Calculated properties

DFT-HSE06 gives an As vacancy with 2 H atoms added near the interface between Al2O3 and cation-terminated In0.5Ga0.5As(001) (2.0 Å deep in In0.5Ga0.5As, from interface 1 at its cation-terminated top (001) face bordering Al2O3) (remark: one site in one model; includes a wider rearrangement of the stack; not checked against measurements) a passivation reaction energy (negative if exothermic) exchanging atoms with H2 molecules (Fermi level at mid-gap of In0.5Ga0.5As) of 0.11 eV.
transition-state theory on HSE06-D3(BJ)//r2SCAN+rVV10 gives the reaction GeH3Cl(g) → GeH3* + Cl* (dissociative adsorption) at two neighbouring rebonded atoms at a step's foot (bare Si and bare Si) on otherwise hydrogen-terminated Si(001) 2x1 surface with rebonded SB-type steps (4.73 nm² simulation cell) (remark: r2SCAN+rVV10 missed its lab check on barriers; a lower path may exist) a log10 of the rate of crossing the barrier in s⁻¹ (from the gas at 1 Torr, per free site, 600 °C) of 4.5, a log10 of the rate of crossing the barrier in s⁻¹ (from the gas at 1 Torr, per free site, 800 °C) of 4.2, a log10 of the rate of crossing the barrier in s⁻¹ (from the gas at 1 Torr, per free site, 1000 °C) of 3.9, a log10 of the rate constant of crossing the barrier in s⁻¹ (from the adsorbed state, 400 °C) of 11.7, a log10 of the rate constant of crossing the barrier in s⁻¹ (from the adsorbed state, 600 °C) of 11.8 and a log10 of the rate constant of crossing the barrier in s⁻¹ (from the adsorbed state, 800 °C) of 11.9.
r2SCAN with HSE06 band edges gives interstitial Pt in α-Ga2O3 (space group R-3c) (remark: a lower state may be missing; spin-orbit coupling matters here, and is left out; less sure for a partly filled d or f shell; the host's gap may be too narrow) a transition level above valence band (+2/0) of 3.32 eV and a transition level below conduction band (+2/0) of 1.32 eV.
TASK gives near-interfacial O_i defect in an a-HfO2/a-In3GaZn2O8 stack (1.4 Å into amorphous HfO2 from interface 2, bonded to 2 Hf + 1 O at charge 0 and to 2 Hf + 1 Zn at charge -2) (remark: one site in one model; the defect moves or rebonds away from this site; not converged with the cell's size; the same calculation in HSE06 missed its lab check) a transition level above valence band of amorphous In3GaZn2O8 (0/-2) of 0.75 eV.
G0W0@ωB97X-D3(BJ)//ωB97X-D3(BJ) predicts that gaseous SbClBr2 (name: dibromochloroantimony) (remark: not checked against measurements) has a binding energy of occupied level 2 (counted from the highest, with levels of like energy grouped) of 10.7 eV, a binding energy of occupied level 3 (counted from the highest, with levels of like energy grouped) of 11.1 eV, a binding energy of occupied level 4 (counted from the highest, with levels of like energy grouped) of 11.7 eV, a binding energy of occupied level 5 (counted from the highest, with levels of like energy grouped) of 12.0 eV, a binding energy of occupied level 6 (counted from the highest, with levels of like energy grouped) of 12.9 eV and a binding energy of occupied level 7 (counted from the highest, with levels of like energy grouped) of 13.4 eV.
ωB97M-V/C-PCM//B3LYP-D4 with no outer waters predicts that the formation of [MoO(C2H4NO2)(OH)2(H2O)] and H2O from [MoO(OH)3(H2O)] and C2H5NO2 in aqueous solution (ligand, in any protonation state: glycinate) (remark: not checked against measurements, and ωB97M-V/SMD's mean absolute error on binding constants is 9.3 log units) has a log10 of the equilibrium constant at 25 °C of 6.3.
PBE0-D3(BJ) on r2SCAN+rVV10 geometries predicts that the reaction Si-C + H2 → Si-H + H-C of one molecule with one Si-C bond in hydrogenated amorphous silicon carbonitride (a-SiCN:H, 21 at.% H, Si46N32C26H28 cell) (arithmetic mean across 3 typical bonds) (remark: the same calculation in r2SCAN+rVV10 missed its lab check on reaction energies; the glass is a bond-switching model; this glass's gap and easiest reactions may be those of defects) has a reaction energy (from the free gas and the empty glass, negative if favourable) of 1.44 eV.
ωB97M-V/SMD//B3LYP-D4 predicts that the second intermediate in the aqueous cleavage of the Si-Si bond of SiH(OSiH3)(SiH3)-SiH3 (a cluster model of silicon's native oxide) by HF2⁻ with NH4⁺ (3 further explicit waters, etchant at 1 mol/L, its parts already together, associative path; at this point: with the bond broken and a new group on the center) has an intrinsic atomic orbital charge on the central Si of 1.27 e, an intrinsic atomic orbital charge on the leaving Si of -0.27 e and a Si-F Wiberg bond order (new bond) of 0.59.
DD-PBE0 on HSE06 geometries gives Mg on the Al site in theta-alumina (charge +1, spin 1, on the Al site with 6 O at a mean 1.93 Å, about Cs symmetry, nucleus: O with 3 Al at 1.76 to 1.90 Å, 2.95 Å from the atom with the most spin, mean of 2 alike) an isotropic ¹⁷O hyperfine coupling a of -2.80 MHz, an axial ¹⁷O hyperfine coupling b (A∥ = a + 2b) of -2.44 MHz, a quadrupole coupling eQVzz/h of ¹⁷O of 2.62 MHz and a net spin on the atom (in its Voronoi cell) of 0.025 electrons.
PBE0-D3(BJ)/SMD//B3LYP-D4 gives the aqueous cleavage of the Si-O bond of Si(OH)F2-OSiH3 (a cluster model of SiO2) by water (1 further explicit water, in pure water, associative path) (remark: this method missed its lab check) a Gibbs energy of the product complex relative to the separated reactants (25 °C) of 14.8 kJ/mol.
DFT-r2SCAN gives O on the P site paired with Mg on the In site in indium phosphide (charge 0, C3v symmetry, atom: the defect's Mg, with 1 O and 3 P as neighbours) a single-atom (Einstein) wavenumber (stiffest axis, with all other atoms held) of 260 cm-1, a single-atom (Einstein) wavenumber (middle axis, with all other atoms held) of 247 cm-1 and a single-atom (Einstein) wavenumber (softest axis, with all other atoms held) of 246 cm-1.
HISS gives As on the O site in monoclinic zirconia (space group P2_1/c, no. 14) (3-coordinate O site, mean O–Zr bond length 2.09 Å, spin-only moments 1 μB (charge +6) and 0 μB (charge +5), charge +6 in a higher-lying local minimum) (remark: it has rearranged away from the named sites; one charge is never the lowest (negative U); an unsure charge correction; the host itself traps this carrier about as well; this method missed its lab check) a transition level above valence band (+6/+5) of 0.44 eV and a transition level below conduction band (+6/+5) of 5.69 eV.